formula, space group, system, method, remark, surface energy σ [J m-2]
Cu16Cd7PdSi8Te8S24, Cm, (110)-oriented surface, r²SCAN, -, 0.42
Ag2MgSn3Se4S4, C2/m, (100)-oriented surface, r²SCAN, may be polar, 0.44
Ti2Ir2PtZn, Cmmm, (511)-oriented surface, r²SCAN, -, 1.84
Ag6(TeO6)(O2), R-3, (10-11)-oriented surface, r²SCAN, -, 0.48